Computed values

At the r2SCAN on HSE06 geometries level, the Ga(Mg)–V(Mg) complex in periclase (magnesia) (charge +2, spin 3/2, about C2v symmetry, nucleus: O with 6 Mg at 2.09 to 2.14 Å, 5.12 Å from the atom with the most spin, mean of 2 alike) shows a ¹⁷O quadrupole coupling constant of -0.95 MHz and a net spin within the atom's Voronoi cell of 0.043 electrons. According to r2SCAN on HSE06 geometries, the Hf(Al)–V(O) complex in alpha-aluminium oxide [R-3c] (charge 0, spin 1/2, about C1 symmetry, nucleus: O with 4 Al at 1.84 to 1.98 Å, 3.15 Å from the atom with the most spin) has a ¹⁷O quadrupole coupling constant of 2.01 MHz and a net spin within the atom's Voronoi cell of 0.030 electrons. According to r2SCAN on HSE06 geometries, a Lu(Hf) center in HfO2 (hafnium dioxide) [Pca21] (charge +1, spin 1, about C1 symmetry, nucleus: O with 2 Hf at 2.02 to 2.13 Å and 1 Lu at 2.39 Å, 2.96 Å from the atom with the most spin) (remark: a lower, rearranged state exists; the electron may be partly the host's own) has a ¹⁷O quadrupole coupling constant of -6.13 MHz and a net spin within the atom's Voronoi cell of 0.385 electrons. At the DD-PBE0 on HSE06 geometries level, the Sr(Zr)–Ta(Zr) complex in monoclinic zirconium oxide (charge -2, spin 1/2, about C1 symmetry, nucleus: O with 3 Zr at 2.07 to 2.36 Å and 1 Ta at 2.27 Å, 2.27 Å from the atom with the most spin) (remark: the sign means little, as η is near 1) shows a ¹⁷O quadrupole coupling constant of -1.23 MHz. At the r2SCAN on HSE06 geometries level, the Al(Si)–F(O) complex in zircon-type hafnium orthosilicate (charge -1, spin 1/2, about Cs symmetry, nucleus: O with 1 Si at 1.60 Å and 2 Hf at 2.18 to 2.19 Å, 2.18 Å from the atom with the most spin, mean of 2 alike) (remark: this charge is never the stable one; the sign means little, as η is near 1) shows a ¹⁷O quadrupole coupling constant of 2.44 MHz. According to r2SCAN on HSE06 geometries, Al on Ga's site next to Fe on Ga's site in beta-Ga2O3 [C2/m] (charge +1, spin 2, on the Ga site with 6 O at a mean 2.00 Å and the Ga site with 6 O at a mean 2.00 Å, about C1 symmetry, nucleus: O with 1 Fe at 1.89 Å and 3 Ga at 1.91 to 2.18 Å, 1.89 Å from the atom with the most spin) (remark: the ground state is unsure) has a ¹⁷O quadrupole coupling constant of -3.88 MHz and a net spin within the atom's Voronoi cell of -0.016 electrons. At the r2SCAN on HSE06 geometries level, the W(Hf)–H(i) complex in ordered Hf0.5Zr0.5O2 [Pc] (polar orthorhombic phase, Hf and Zr in alternate (001) planes, charge 0, spin 1/2, about C1 symmetry, nucleus: O with 1 H at 2.08 Å, 1 W at 2.12 Å, 2 Zr at 2.14 to 2.32 Å and 1 Hf at 2.15 Å, 2.12 Å from the atom with the most spin) shows a ¹⁷O quadrupole coupling constant of -3.68 MHz and a net spin within the atom's Voronoi cell of 0.022 electrons. According to r2SCAN on HSE06 geometries, Ge on Si's site next to interstitial K in α-quartz SiO2 [P3221] (charge 0, spin 1/2, about C1 symmetry, nucleus: O with 1 Si at 1.60 Å, 1 Ge at 1.83 Å and 1 K at 2.88 Å, 1.83 Å from the atom with the most spin) (remark: this charge is never the stable one) has a ¹⁷O quadrupole coupling constant of -5.51 MHz and a net spin within the atom's Voronoi cell of 0.022 electrons.